First-principles data

[ωB97M-V//ωB97X-D3(BJ)] gaseous Mn(MeCp)(CO)2, name: dicarbonyl(methylcyclopentadienyl)manganese (remark: a ground state's spin is unsure): Mn 3d character of the vertically ionized orbital = 81 %, C 2p character of the vertically ionized orbital = 11 %, O 2p character of the vertically ionized orbital = 6 %, r.m.s. radius of the orbital that loses an electron on vertical ionisation = 1.3 Å
[ωB97M-V//ωB97X-D3(BJ)] gaseous Mn(CO)4, name: tetracarbonylmanganese (remark: a ground state's spin is unsure): Mn 3d character of the vertically ionized orbital = 76 %, C 2p character of the vertically ionized orbital = 12 %, O 2p character of the vertically ionized orbital = 11 %, r.m.s. radius of the orbital that loses an electron on vertical ionisation = 1.4 Å
[ωB97M-V//ωB97X-D3(BJ)] gaseous MnMe(CO)3, name: tricarbonyl(methyl)manganese (remark: a ground state's spin is unsure): Mn 3d character of the vertically ionized orbital = 78 %, O 2p character of the vertically ionized orbital = 11 %, C 2p character of the vertically ionized orbital = 9 %, r.m.s. radius of the orbital that loses an electron on vertical ionisation = 1.4 Å